DFT results

r²SCAN+rVV10 predicts that one Mo atom on free-standing monolayer h-BN with a 21.8° tilt boundary of pentagons and heptagons, with B-B bonds (at the transition state for passing through) has a height above the sheet's mid-plane of 0.24 Å, a Bader charge of Mo of 0.76 e, a Hirshfeld moment of Mo of 1.41 μB, a net spin moment of 2 μB, a shortest Mo-N distance of 1.94 Å and a shortest Mo-B distance of 1.94 Å. r²SCAN+rVV10 predicts that single W atom on freestanding 1H-MoS$_{2}$ monolayer with two adjacent S vacancies in the top S layer (at the transition state for passing through) has a height above the sheet's mid-plane of -2.00 Å, a Bader charge of W of 1.08 e, a Hirshfeld moment of W of 0.88 μB, a net spin moment of 2 μB, a shortest W-S distance of 2.22 Å and a shortest W-Mo distance of 2.32 Å. r²SCAN+rVV10 predicts that single W atom on freestanding 1H-WSe$_{2}$ monolayer with two adjacent Se vacancies in the top Se layer (where it lands from below) (remark: this method missed its lab check) has a height above the sheet's mid-plane of -1.55 Å. r²SCAN+rVV10 predicts that one Al atom on free-standing monolayer 1H-MoS2 with one S vacancy in the upper face, at 6% biaxial tension (where it lands from below) (remark: this method missed its lab check) has a height above the sheet's mid-plane of -3.14 Å. r²SCAN+rVV10 predicts that one Mo atom on free-standing monolayer 1H-MoS$_{2}$ with one S vacancy in the top face, under 6% biaxial tensile strain (at the transition state for passing through) has a height above the sheet's mid-plane of -0.59 Å, a Bader charge of Mo of 0.85 e, a Hirshfeld moment of Mo of 0.13 μB, a net spin moment of 0 μB, a shortest Mo-S distance of 2.40 Å and a shortest Mo-Mo distance of 2.42 Å. r²SCAN+rVV10 predicts that one Pt atom on substrate-free monolayer 1H-MoS$_{2}$ with a Mo-centred vacancy including three of its first-shell S atoms (cut from the top face) (where it lands from below) (remark: this method missed its lab check) has a height above the sheet's mid-plane of -1.36 Å. r²SCAN+rVV10 gives single Zn atom on suspended single-layer 1T-ZrS$_{2}$ with one V_S in the top face (where it lands from below) (remark: this method missed its lab check) a height above the sheet's mid-plane of -2.15 Å. r²SCAN+rVV10 predicts that isolated Ir atom on defective free-standing ML 1H-WSe$_{2}$ (one V_Se, upper Se sublayer) (at the transition state for passing through) has a height above the sheet's mid-plane of -2.30 Å, a Bader charge of Ir of -0.20 e, a Hirshfeld moment of Ir of 0.42 μB, a net spin moment of 1 μB, a shortest Ir-Se distance of 2.30 Å and a shortest Ir-W distance of 2.44 Å.